Simulation summary

DFT (r2SCAN) gives W10Si3B3 (space group Fmm2) an elastic constant (C11) of 494 GPa, an elastic constant (C12) of 228 GPa, an elastic constant (C13) of 203 GPa, an elastic constant (C22) of 462 GPa, an elastic constant (C23) of 239 GPa and an elastic constant (C33) of 450 GPa.
DFT (r2SCAN) gives LaCuAuIn (space group F-43m, no. 216) a nearest neighbours (Cu–In) of 3.05 Å and a nearest neighbours (La–Au) of 3.05 Å.
r²SCAN+rVV10 shifted to the HSE06 gap predicts that GeSiSe3 (space group C2/m, no. 12) has a refractive index at 589 nm (at 14° from c) of 2.97, a refractive index at 589 nm (along b) of 3.00 and a refractive index at 589 nm (at 13° from a) of 3.13.
r²SCAN+rVV10 shifted to the HSE06 gap gives Rb3Ac2ScS6 (space group C2/m, no. 12) an onset of direct absorption at 1 per μm of 3.61 eV, a calculated onset above band gap of 0.21 eV, an onset of direct absorption at 10 per μm of 3.80 eV, a direct absorption at 589 nm of 0.00 per μm and an efficiency of an ideal solar cell 0.5 μm thick by direct absorption of 0.8 %.
hybrid DFT (HSE06) predicts that Ba2VSe3F2 (space group Pnma, no. 62) has a calculated least direct gap of 2.03 eV.
DFT (r2SCAN) gives Ni8AlAs2 (space group Immm, no. 71) a formation energy of -0.27 eV/atom.
r²SCAN+U predicts that BaMo2F8 (space group Immm, no. 71) has a field gradient Vzz (Ba) of 5.54 ×10²¹ V/m², a field gradient's asymmetry (Ba) of 0.36, a quadrupole coupling size (Ba) of 31.6 MHz, a highest NQR line (Ba) of 16.1 MHz, a field gradient Vzz (Mo) of -4.10 ×10²¹ V/m² and a field gradient's asymmetry (Mo) of 0.07.
r²SCAN+rVV10 gives K3ErBi2S6 (space group C2/m, no. 12) a volume of 26.2 Å³/atom.
DFT (r2SCAN) gives Tl3AlCr2Se6 (space group C2/m) a quadrupole coupling size (Cr) of 2.63 MHz and a highest NQR line (Cr) of 1.32 MHz.
DFT (r2SCAN) predicts that La5Pt2Ge5 (space group C2/m) has an electrons per atom (filled shells, Ge 4s) of 1.4, a band centre from the Fermi level (filled shells, Ge 4s) of -8.03 eV, an electrons per atom (filled shells, Ge 4p) of 2.9 and a band centre from the Fermi level (filled shells, Ge 4p) of -1.92 eV.
r²SCAN+U gives KCu(HSeO3)2Br (space group P2/c) a magnetic moment of 0.00 μB/atom.
DFT (r2SCAN) gives Na4Pm3PuS8 (space group R-3m) a sizes of spin moments without 4f moments (with spin-orbit coupling, Pu) of 4.56 μB and a net spin moment without 4f moments (with spin-orbit coupling) of 4.85 μB per formula unit.
r²SCAN+rVV10 predicts that AuSbS3 (space group P2_1/c, no. 14) has an energy above hull of 88 meV/atom, a cohesive energy of 3.28 eV/atom, a density of 5.30 g/cm³ and a formation energy with spin-orbit coupling of -0.113 eV/atom.
r²SCAN+U+rVV10 predicts that Fr2CuMnCl6 (space group I4/mmm, no. 139) has a site moments (Cu) of -0.50 μB and a site moments (Mn) of 4.30 μB.
DFT (r2SCAN) gives Ag6MoF12 (space group R-3) an elastic constant (C15) of 1.1 GPa.
DFT (r2SCAN) gives InCr3Te3 (space group P63/m) an energy above hull of 104 meV/atom, a cohesive energy of 3.07 eV/atom, a density of 5.95 g/cm³ and a formation energy with spin-orbit coupling of -0.255 eV/atom.
r²SCAN+rVV10 gives C13H8O3S (space group C2/c) an electron density of states mass of 5.8 m_e, an effective density of conduction states at 300 K of 3.5e+20 per cm³, a distance to the next conduction band of 0.00 eV, a hole mass of 8.5 m_e, a hole density of states mass of 12 m_e and an effective density of valence states at 300 K of 1e+21 per cm³.
DFT (r2SCAN) predicts that MgCu8Sn3 (space group P3m1, no. 156) has a volume of 14.8 Å³/atom.
r²SCAN+rVV10 shifted to the HSE06 gap predicts that Tl3Mn2PaSe6 (space group C2/m, no. 12) has a calculated onset above band gap of 0.23 eV, an onset of direct absorption at 10 per μm of 2.15 eV, a direct absorption at 589 nm of 9.7 per μm and an efficiency of an ideal solar cell 0.5 μm thick by direct absorption of 21.2 %.
r²SCAN+rVV10 predicts that Cs2RbKBr4 (space group P2/m) has an electron effective mass of 0.39 m_e.
r²SCAN shifted to the HSE06 gap predicts that CsCdPdF6 (space group Imma) has a refractive index at 589 nm (along a) of 1.64, a refractive index at 589 nm (along b) of 2.63 and a refractive index at 589 nm (along c) of 1.66.
r²SCAN+U predicts that LiCrGe2O6 (space group C2/c, no. 15) has a mean Bader charge (Li) of 0.92 e, a mean Bader charge (Cr) of 1.92 e, a mean Bader charge (Ge) of 2.51 e and a mean Bader charge (O) of -1.31 e.
DFT (r2SCAN) predicts that Nb4GeC2P (space group P-6m2, no. 187) has a mean Bader basin volume (Nb) of 12.5 Å³, a mean Bader basin volume (Ge) of 20.0 Å³, a mean Bader basin volume (C) of 11.8 Å³ and a mean Bader basin volume (P) of 18.5 Å³.
DFT (r2SCAN) gives Sr2ZnIn3 (space group Pmm2, no. 25) a states at the Fermi level per eV per atom of its element (Sr 4d) of 0.43, a states at the Fermi level per eV per atom of its element (Zn 3d) of 0.006, a states at the Fermi level per eV per atom of its element (In 5s) of 0.016 and a states at the Fermi level per eV per atom of its element (In 5p) of 0.38.